Calculated properties

According to DFT (LDA), TaWS$_{2}$Se$_{2}$ (P3m1) (biaxial ε$_{∥}$ = +1.5%, (0001) plane) has a density of states within about 0.4 eV of the Fermi level of 0.348 states/eV per atom.